Computed values

## a-InGaO (In:Ga = 3:1), In atom (bonded to 5 O at 2.10 to 2.23 Å), sample 7, generated by quenching, no defect introduced
r²SCAN with semicore states results
remark: such values missed their lab check, which had only other elements; a learned potential made the glass
indium-115 quadrupolar coupling C_Q: 206 MHz

## In-Ga-Zn oxide (amorphous, 3:1:1 metal atomic ratio), In atom (bonded to 5 O at 2.13 to 2.16 Å), sample 6, generated by quenching, no defect introduced
LAK on r²SCAN geometries results
remark: such values missed their lab check, which had only other elements; a learned potential made the glass
indium-115 quadrupolar coupling C_Q: 214 MHz

## amorphous In-Ga oxide (In:Ga = 1:1), In atom (bonded to 6 O at 2.11 to 2.44 Å), defect-free, quenched sample 7
r²SCAN with semicore states results
remark: such values missed their lab check, which had only other elements; a learned potential made the glass
indium-115 quadrupolar coupling C_Q: 231 MHz

## a-InZnO (In:Zn = 1:1), In atom (bonded to 6 O at 2.16 to 2.21 Å), sample 6, generated by quenching, no defect introduced
r²SCAN with semicore states results
remark: such values missed their lab check, which had only other elements; a learned potential made the glass
indium-115 quadrupolar coupling C_Q: 200 MHz

## amorphous-phase In2O3, In atom (bonded to 6 O; 3.95 Å from the defect) at an O vacancy with one H 3.3 Å away (charge -1; as H on metal; the missing O was bonded to 3 In; the metals nearest to the vacant site are In at 1.4 Å, In at 1.9 Å, In at 2.3 Å, In at 3.1 Å and In at 3.8 Å)
r2SCAN meta-GGA results
remark: such values missed their lab check, which had only other elements; a learned potential made the glass; metals trap two of the electrons, and in HSE06 such forms are almost never as stable as charge +1
indium-115 quadrupolar coupling C_Q: 22 MHz
quadrupole asymmetry parameter η: 0.41

## a-InZnO (In:Zn = 1:2), In atom (with a share of the trapped electrons; neighbours O at 2.22, 2.23 and 2.26 Å; nearest metal Zn at 2.87 Å; 4.03 Å from the defect) at an O vacancy holding one H (charge -1; as H on metal; the missing O was bonded to 4 Zn; nearest metals Zn at 1.7 Å, Zn at 1.8 Å, Zn at 2.3 Å, Zn at 3.2 Å and Zn at 3.4 Å)
HSE06 on r²SCAN geometries results
remark: such values missed their lab check, which had only other elements; a learned potential made the glass; it may ionize in a larger cell; metals trap two of the electrons, and in HSE06 such forms are almost never as stable as charge +1; includes a lasting rearrangement of the glass; the sign means little, as η is near 1
indium-115 quadrupolar coupling C_Q: -251 MHz
quadrupole asymmetry parameter η: 0.92

## In-Ga-Zn oxide (amorphous, 2:1:3 metal atomic ratio), In atom (bonded to 6 O; 3.93 Å from the defect) at an O vacancy holding one H (charge +1; as H on metal; the missing O was bonded to 1 Ga and 3 Zn; nearest metals Zn at 1.8 Å, Zn at 2.0 Å, Zn at 2.3 Å, Ga at 2.9 Å and Zn at 3.4 Å)
r2SCAN meta-GGA results
remark: such values missed their lab check, which had only other elements; a learned potential made the glass
indium-115 quadrupolar coupling C_Q: -358 MHz
quadrupole asymmetry parameter η: 0.68

## In-Ga-Zn oxide (amorphous, 10:1:1 metal atomic ratio), In atom (bonded to 6 O at 2.07 to 2.29 Å), sample 6, generated by quenching, no defect introduced
LAK on r²SCAN geometries results
remark: such values missed their lab check, which had only other elements; a learned potential made the glass
indium-115 quadrupolar coupling C_Q: -158 MHz

## a-InGaO (In:Ga = 2:1), In atom (bonded to 6 O; 2.77 Å from the defect) at interstitial H (charge -1; as a hydroxyl; nearest metals In at 2.6 Å, In at 2.8 Å, In at 2.8 Å, In at 2.8 Å and Ga at 2.8 Å)
HSE06 on r²SCAN geometries results
remark: such values missed their lab check, which had only other elements; a learned potential made the glass; metals trap two of the electrons, and in HSE06 such forms are almost never as stable as charge +1; includes a lasting rearrangement of the glass
indium-115 quadrupolar coupling C_Q: -74 MHz

## a-InZnO (In:Zn = 2:1), In atom (bonded to 5 O at 2.07 to 2.22 Å), sample 5, generated by quenching, no defect introduced
LAK on r²SCAN geometries results
remark: such values missed their lab check, which had only other elements; a learned potential made the glass; the sign means little, as η is near 1
indium-115 quadrupolar coupling C_Q: 106 MHz

## In-Ga-Zn oxide (amorphous, 1:1:4 metal atomic ratio), In atom (bonded to 5 O; 2.74 Å from the defect) at an O vacancy holding two H (charge +2; as one H on metal and a hydroxyl; the missing O was bonded to 1 In, 1 Ga and 2 Zn; nearest metals Ga at 1.9 Å, Zn at 2.0 Å, In at 2.6 Å, Ga at 3.3 Å and Zn at 3.5 Å)
r2SCAN meta-GGA results
remark: such values missed their lab check, which had only other elements; a learned potential made the glass; the structure isn't a minimum in HSE06
indium-115 quadrupolar coupling C_Q: 275 MHz
quadrupole asymmetry parameter η: 0.08

## In-Ga-Zn oxide (amorphous, 4:1:1 metal atomic ratio), In atom (neighbours O at 2.16, 2.22, 2.27, 2.32 and 2.49 Å; H at 1.78 Å; nearest metal Zn at 3.15 Å; 1.78 Å from the defect) at two interstitial H from a split H2 (charge 0; as one H on metal and a hydroxyl; the metals nearest to either H are In at 1.8 Å, In at 2.6 Å, In at 2.6 Å, In at 2.6 Å and In at 2.7 Å)
LAK on r²SCAN geometries results
remark: such values missed their lab check, which had only other elements; a learned potential made the glass
indium-115 quadrupolar coupling C_Q: -350 MHz
quadrupole asymmetry parameter η: 0.34

## In-Ga-Zn oxide (amorphous, 3:2:1 metal atomic ratio), In atom (bonded to 5 O; 3.99 Å from the defect) at an O vacancy (charge 0; the missing O was bonded to 3 In and 1 Ga; nearest metals In at 1.9 Å, In at 2.1 Å, In at 2.4 Å, Ga at 2.4 Å and Ga at 3.7 Å)
HSE06 on r²SCAN geometries results
remark: such values missed their lab check, which had only other elements; a learned potential made the glass; it may ionize in a larger cell
indium-115 quadrupolar coupling C_Q: 75 MHz

## amorphous In-Ga oxide (In:Ga = 1:2), In atom (with a share of the trapped electrons; neighbours O at 2.18, 2.20, 2.35 and 2.49 Å; nearest metal In at 2.78 Å; 4.08 Å from the defect) at interstitial H (charge -1; as a hydroxyl; nearest metals Ga at 2.3 Å, Ga at 2.5 Å, Ga at 2.5 Å, Ga at 2.6 Å and In at 3.0 Å)
LAK on r²SCAN geometries results
remark: such values missed their lab check, which had only other elements; a learned potential made the glass; metals trap two of the electrons, and in HSE06 such forms are almost never as stable as charge +1; includes a lasting rearrangement of the glass
indium-115 quadrupolar coupling C_Q: -357 MHz
quadrupole asymmetry parameter η: 0.37

## a-InGaZnO4 obtained at a quenching rate of 270 K ps⁻¹, In atom (bonded to 5 O; 2.67 Å from the defect) at interstitial H (charge +1; as a hydroxyl; nearest metals Zn at 2.3 Å, Zn at 2.6 Å, In at 2.7 Å, Ga at 2.7 Å and Zn at 2.7 Å)
r2SCAN meta-GGA results
remark: such values missed their lab check, which had only other elements; a learned potential made the glass
indium-115 quadrupolar coupling C_Q: 348 MHz
quadrupole asymmetry parameter η: 0.59

## In-Ga-Zn oxide (amorphous, 2:3:1 metal atomic ratio), In atom (bonded to 5 O; to 6 O without the defect; 2.51 Å from the defect) at an O vacancy (charge +2; the missing O was bonded to 2 In and 1 Ga; nearest metals In at 1.7 Å, Ga at 2.1 Å, In at 2.5 Å, Ga at 2.8 Å and Zn at 3.0 Å)
r2SCAN meta-GGA results
remark: such values missed their lab check, which had only other elements; a learned potential made the glass; includes a lasting rearrangement of the glass
indium-115 quadrupolar coupling C_Q: 326 MHz
quadrupole asymmetry parameter η: 0.62

## amorphous In-Zn oxide (In:Zn = 5:1), In atom (with a share of the trapped electrons; neighbours O at 2.05, 2.06 and 2.19 Å; nearest metal In at 2.82 Å; 2.88 Å from the defect) at an O vacancy holding one H (charge -1; as H on metal; the missing O was bonded to 3 In; nearest metals In at 1.7 Å, In at 2.0 Å, In at 2.3 Å, In at 2.9 Å and Zn at 3.4 Å)
LAK on r²SCAN geometries results
remark: such values missed their lab check, which had only other elements; a learned potential made the glass; the structure isn't a minimum in HSE06; it may ionize in a larger cell; metals trap two of the electrons, and in HSE06 such forms are almost never as stable as charge +1; the sign means little, as η is near 1
indium-115 quadrupolar coupling C_Q: 304 MHz
quadrupole asymmetry parameter η: 0.99

## In-Ga-Zn oxide (amorphous, 5:1:3 metal atomic ratio), In atom (bonded to 6 O; 3.95 Å from the defect) at an O vacancy holding one H (charge +1; as H on metal; the missing O was bonded to 2 In and 2 Zn; nearest metals In at 1.9 Å, Zn at 2.0 Å, Zn at 2.4 Å, In at 2.6 Å and Ga at 3.5 Å)
r2SCAN meta-GGA results
remark: such values missed their lab check, which had only other elements; a learned potential made the glass
indium-115 quadrupolar coupling C_Q: 192 MHz
quadrupole asymmetry parameter η: 0.40

## In-Ga-Zn oxide (amorphous, 2:2:1 metal atomic ratio), In atom (bonded to 5 O; 3.69 Å from the defect) at interstitial H (charge +1; as a hydroxyl; nearest metals In at 2.7 Å, Zn at 2.9 Å, In at 3.0 Å, Zn at 3.0 Å and In at 3.0 Å)
r2SCAN meta-GGA results
remark: such values missed their lab check, which had only other elements; a learned potential made the glass; includes a lasting rearrangement of the glass
indium-115 quadrupolar coupling C_Q: -115 MHz
quadrupole asymmetry parameter η: 0.05

## amorphous In-Zn oxide (In:Zn = 1:3), In atom (with a share of the trapped electrons; neighbours O at 2.10, 2.13, 2.26, 2.36 and 2.36 Å; nearest metal Zn at 3.00 Å; 2.18 Å from the defect) at an O vacancy (charge 0; the missing O was bonded to 2 In and 2 Zn; nearest metals Zn at 1.8 Å, In at 2.2 Å, In at 2.2 Å, Zn at 2.4 Å and Zn at 3.1 Å)
HSE06 on r²SCAN geometries results
remark: such values missed their lab check, which had only other elements; a learned potential made the glass; it may ionize in a larger cell
indium-115 quadrupolar coupling C_Q: -307 MHz
quadrupole asymmetry parameter η: 0.56

## a-InZnO (In:Zn = 1:5), In atom (bonded to 6 O; to 5 O without the defect; 2.63 Å from the defect) at interstitial H (charge -1; as a hydroxyl; nearest metals Zn at 2.3 Å, Zn at 2.3 Å, Zn at 2.6 Å, In at 2.6 Å and In at 2.6 Å)
r2SCAN meta-GGA results
remark: such values missed their lab check, which had only other elements; a learned potential made the glass; metals trap two of the electrons, and in HSE06 such forms are almost never as stable as charge +1
indium-115 quadrupolar coupling C_Q: 120 MHz
quadrupole asymmetry parameter η: 0.66